Calculated properties

Ca2MgNAs (P4/mmm) by PET-OMAD-S (machine-learned potential) -> elastic stiffness c44 65.22 GPa, ν_VRH 0.182, polycrystalline P-wave velocity 6.664 km/s, polycrystalline transverse sound velocity 4.155 km/s, θ_D^el 512.3 K
SrAg2Se2 (P-3m1) by PET-OMat-S (machine-learned potential) -> elastic stiffness c44 7.85 GPa, ν_VRH 0.368, polycrystalline P-wave velocity 3.352 km/s, polycrystalline transverse sound velocity 1.532 km/s, θ_D^el 175.1 K
ZrAu2Al (Fm-3m) by DFT-PBEsol -> elastic stiffness c44 37.14 GPa, ν_VRH 0.431, polycrystalline P-wave velocity 3.893 km/s, polycrystalline transverse sound velocity 1.354 km/s, θ_D^el 175.7 K
MgNi2Al (Fm-3m) by DFT-r2SCAN -> elastic stiffness c44 103.0 GPa, ν_VRH 0.305, polycrystalline P-wave velocity 6.255 km/s, polycrystalline transverse sound velocity 3.312 km/s, θ_D^el 474.7 K
AgIrS2 (P-3m1) by HISS -> elastic stiffness c44 -2.04 GPa
Mg3Y2Hf (P4/mmm) by MACE-MPA-0 (machine-learned potential) -> elastic stiffness c44 49.06 GPa, ν_VRH 0.271
Ba2SrV2O8 (R-3m) by PET-MAD-S 1.6 (machine-learned potential) -> elastic stiffness c44 31.95 GPa, maximum zone-centre vibrational frequency of the computational cell 880.1 cm⁻¹, ν_VRH 0.322, polycrystalline P-wave velocity 4.986 km/s, polycrystalline transverse sound velocity 2.557 km/s, θ_D^el 342.9 K
In2Ga5P3Sb4 (R3m) by PET-OMat-S (machine-learned potential) -> elastic stiffness c44 26.66 GPa, ν_VRH 0.253, Vickers hardness (empirical model) 4.532 GPa, polycrystalline P-wave velocity 4.272 km/s, polycrystalline transverse sound velocity 2.455 km/s, θ_D^el 268.7 K
LiCuTe (F-43m) by DFT-PBEsol -> elastic stiffness c44 30.25 GPa, ν_VRH 0.311, polycrystalline P-wave velocity 3.888 km/s, polycrystalline transverse sound velocity 2.036 km/s, θ_D^el 252.3 K
Cd3Zn3S2Te4 (P3m1) by DFT-PBEsol -> elastic stiffness c44 14.64 GPa, ν_VRH 0.344, polycrystalline P-wave velocity 3.623 km/s, polycrystalline transverse sound velocity 1.766 km/s, θ_D^el 194.9 K
WIrGe (F-43m) by DFT-HSE06 -> elastic stiffness c44 74.84 GPa, ν_VRH 0.381, polycrystalline P-wave velocity 4.728 km/s, polycrystalline transverse sound velocity 2.072 km/s, θ_D^el 270.5 K
MgGd3O (Pm-3m) by DFT-PBEsol (remark: not the ground state) -> elastic stiffness c44 43.33 GPa, maximum local spin moment 6.959 μ_B, ν_VRH 0.244, polycrystalline P-wave velocity 4.037 km/s, polycrystalline transverse sound velocity 2.347 km/s, θ_D^el 275.0 K
Sr2Ag2NiO2Se2 (I4/mmm) by PET-OMat-S (machine-learned potential) -> elastic stiffness c44 31.99 GPa, ν_VRH 0.283, polycrystalline P-wave velocity 4.205 km/s, polycrystalline transverse sound velocity 2.312 km/s, θ_D^el 289.6 K
Ga2Al5P4Sb3 (R3m) by SevenNet-l3i5 (machine-learned potential) -> elastic stiffness c44 27.29 GPa, ν_VRH 0.293, Vickers hardness (empirical model) 4.503 GPa, polycrystalline P-wave velocity 5.241 km/s, polycrystalline transverse sound velocity 2.835 km/s, θ_D^el 324.7 K
MgZn8 (I4/mmm) by PET-OMat-S (machine-learned potential) -> elastic stiffness c44 6.09 GPa, ν_VRH 0.437
Ta2HfB6 (P6/mmm) by SevenNet-0 (machine-learned potential) -> elastic stiffness c44 75.45 GPa, ν_VRH 0.363, polycrystalline P-wave velocity 6.031 km/s, polycrystalline transverse sound velocity 2.800 km/s, θ_D^el 443.5 K
Pd2NiSn4 (R-3m) by MACE-MPA-0 (machine-learned potential) -> elastic stiffness c44 37.95 GPa, ν_VRH 0.355, polycrystalline P-wave velocity 3.769 km/s, polycrystalline transverse sound velocity 1.787 km/s, θ_D^el 216.7 K
Rh3PtGa2 (P-3m1) by PET-OMat-S (machine-learned potential) -> elastic stiffness c44 54.86 GPa, ν_VRH 0.411, polycrystalline P-wave velocity 4.434 km/s, polycrystalline transverse sound velocity 1.726 km/s, θ_D^el 238.9 K
RuCu2Al (F-43m) by DFT-PBEsol -> elastic stiffness c44 118.5 GPa, ν_VRH 0.357
Pb2CdSnSe4 (R3m) by PET-OMat-S (machine-learned potential) -> elastic stiffness c44 20.60 GPa, ν_VRH 0.346, polycrystalline P-wave velocity 3.104 km/s, polycrystalline transverse sound velocity 1.505 km/s, θ_D^el 166.1 K
NaAsTe2 (R-3m) by PET-OMat-S (machine-learned potential) -> elastic stiffness c44 15.07 GPa, ν_VRH 0.278, polycrystalline P-wave velocity 3.221 km/s, polycrystalline transverse sound velocity 1.785 km/s, θ_D^el 192.1 K
Ga2Al3As4Sb (R3m) by PET-OMat-S (machine-learned potential) -> elastic stiffness c44 31.72 GPa, ν_VRH 0.249, Vickers hardness (empirical model) 5.331 GPa, polycrystalline P-wave velocity 4.976 km/s, polycrystalline transverse sound velocity 2.875 km/s, θ_D^el 325.2 K
Mg2SnGeP4 (I-4) by PET-MAD-S 1.6 (machine-learned potential) -> elastic stiffness c44 41.20 GPa, ν_VRH 0.297, polycrystalline P-wave velocity 5.638 km/s, polycrystalline transverse sound velocity 3.030 km/s, θ_D^el 350.9 K
TiZr2Si2 (P4/mbm) by PET-MAD-S 1.6 (machine-learned potential) -> elastic stiffness c44 106.0 GPa, ν_VRH 0.207, polycrystalline P-wave velocity 6.666 km/s, polycrystalline transverse sound velocity 4.050 km/s, θ_D^el 511.1 K